First-principles data

Crystal & Symmetry & Functional & Shear modulus [GPa] & Young's modulus [GPa] \\
\hline
Eu3GaO & P4/mbm, #127 & r2SCAN & 30 & 75 \\
Ag4ScSn3Te8 & R-3m, #166 & r2SCAN & 15 & 41 \\
Ho2Mn2O7 & P2_1, #4 & r2SCAN+U & 99 & 254 \\
Ag3Ge2Si3P6 & I-43m, #217 & r2SCAN & 44 & 112 \\
Ti2CBi & R-3m, #166 & r2SCAN+rVV10 & 49 & 129 \\
AuAs & P4_2/mmc, #131 & r2SCAN & 14 & 41 \\
NaLi5Ga7AlSb2Te12 & P1, #1 & r2SCAN & 15 & 40 \\
CsNb3O6 & P-62m & r2SCAN & 38 & 98 \\
InBi & P4/nmm, #129 & r2SCAN+rVV10 & 17 & 44 \\
Bi3Ga5O12 & P1, #1 & r2SCAN & 53 & 134 \\
BaHgS2 & I4/mcm & r2SCAN+rVV10 & 19 & 49 \\
Ba4GeO3 & P2_1/m, #11 & r2SCAN & 27 & 70 \\
KSc3S5 & C2/m, #12 & r2SCAN+rVV10 & 30 & 76 \\
Co19Si8B4 & C2, #5 & r2SCAN & 106 & 277 \\
KTlLa2Th2Ti2O12 & Pmma, #51 & r2SCAN & 41 & 108 \\
Ca2SF2 & P-3m1, #164 & r2SCAN & 43 & 108 \\